Calculated properties

With r²SCAN+rVV10, we obtain for VAu5BeSb3 [C2/m] a formation energy of 0.0 eV atom⁻¹.
With r2SCAN, we obtain for triclinic VWNi₂ [P1̄] a formation energy of -0.1 eV atom⁻¹.
Calculations on Ti2GeO5 [Pca21] with r²SCAN+U yield a cell volume per atom of 12 Å3/atom.
Calculations on orthorhombic Er₂Al₃N₅ [Pca2₁] with r2SCAN yield a mass per unit volume of 6.63 g/cc and an energy above the convex hull of competing phases of 64 meV per atom.